Calculated properties

DFT (LDA) gives a perovskite SrTiO$_{3}$/SrZrO$_{3}$ (001) superlattice (2/2 period, free-standing, orthorhombic Pmc2_1, a$_{pc}$ ≤ b$_{pc}$) (remark: not checked against measurements; the cell is polar, so this may be a frozen ferroelectric's response; omits the quantum motion that keeps real SrTiO3 non-polar) an ionic dipole moment per unit volume from formal charges of 11.9 μC/cm².

DFT-PBEsol predicts that a perovskite SrTiO$_{3}$/BaZrO$_{3}$ (111) superlattice (repeated bilayers of 2 and 2 cation planes, free of stress, P1 symmetry, pseudocubic axes a, b, c from shortest to longest) (remark: not checked against measurements; functionals disagree on how polar it is; the cell is polar, so this may be a frozen ferroelectric's response; omits the quantum motion that keeps real SrTiO3 non-polar) has an ionic dipole moment per unit volume from formal charges of 6.7 μC/cm².

DFT-PBEsol predicts that Ruddlesden-Popper Sr5Ti4O13 with 1 Ba for Sr in 2 formula units (stress-free, space group P1, the ideal Ruddlesden-Popper cell's axes a ≤ b) (remark: not checked against measurements; functionals disagree on whether it's polar; the cell is polar, so this may be a frozen ferroelectric's response; includes local shifts around the defects) has an ionic dipole moment per unit volume from formal charges of 4.9 μC/cm².

r2SCAN+rVV10 gives a perovskite SrTiO$_{3}$/CaTiO$_{3}$ (110) superlattice (3 and 1 cation planes in turn, stress-free, space group Pnc2, pseudocubic axes a ≤ b) (remark: not checked against measurements; the cell is polar, so this may be a frozen ferroelectric's response; omits the quantum motion that keeps real SrTiO3 non-polar) an ionic dipole moment per unit volume from formal charges of 15.9 μC/cm².

DFT-PBEsol predicts that perovskite CaTiO3 with 1 Bi for Ca and 1 Li for Ca in 8 formula units (lowest arrangement found, stress-free, space group Pm, pseudocubic axes a ≤ b ≤ c) (remark: not checked against measurements; the perovskite cell's tilts and polarity may come from its cation order; the cell is polar, so this may be a frozen ferroelectric's response; includes local shifts around the defects) has an ionic dipole moment per unit volume from formal charges of 23.8 μC/cm².

DFT-PBEsol gives anatase TiO2 with 1 P for Ti and 1 N for O in 16 formula units (lowest arrangement found, stress-free, space group P1, the ideal anatase cell's axes a ≤ b) (remark: not checked against measurements; the cell is polar, so this may be a frozen ferroelectric's response; includes local shifts around the defects) an ionic dipole moment per unit volume from formal charges of 10.2 μC/cm².